Calculated properties

r²SCAN run on m-HfO2, C–F defect pair (C_O–F_i) (remark: the host may rearrange around C_O–F_i(-1); C_O–F_i can rearrange into a lower defect; F_i can rearrange into a lower defect) finished: E_bind (positive means attraction) for C_O^{×} + F_i′ -> (C_O-F_i)′ = 1.34 eV